First-principles data

We ran r2SCAN on PdAuSn$_{2}$ (space group #164) and found that its shear modulus is 29 GPa and its elastic modulus is 80 GPa.

We ran r2SCAN on MgZr$_{2}$In$_{7}$ (space group #83) and found that its shear modulus is 21 GPa and its elastic modulus is 57 GPa.

When CsRb$_{2}$As (space group #225) is calculated with r²SCAN+rVV10, the shear modulus is 9 GPa and the elastic modulus is 22 GPa.

When Y$_{3}$RhTe$_{4}$ (space group #122) is calculated with r²SCAN+rVV10, the shear modulus is 34.9 GPa and the elastic modulus is 90.5 GPa.